Calculations on Ba on Hf's site in monoclinic HfO2 (space group P21/c) (net spin 1 μB at charge -1 and 0 μB at charge -2) with HSE06 (remark: one charge is never the lowest (negative U)) yield a generalized coordinate change ΔQ, charge states -1/-2 of 4.78 amu^½ Å and a maximum atomic displacement between charge states -1 and -2 of 0.29 Å.